formula & system & functional & remark & ΔE$_{ads}$ before reaction (negative if bound) [eV] \\
\hline
amorphous Si3N4 with 4.3 F and 4.3 NH per nm² & etch step (*N)SiF3 + Cl(g) → *N• + SiClF3(g) (Cl• breaking the last Si-N back bond, from the Si side; once the site has reacted with 2 HF), site with one Si atom initially bonded to three F (1.57, 1.58, 1.58 Å) and one N (1.67 Å), 1.16 nm² surface cell & RPBE//r²SCAN+rVV10 & not checked against measurements; one patch of a glass that a learned potential made; one site of one small amorphous model; the surface is metastable, as it has a lower form; without the halogen atom's spin-orbit coupling & -0.70 \\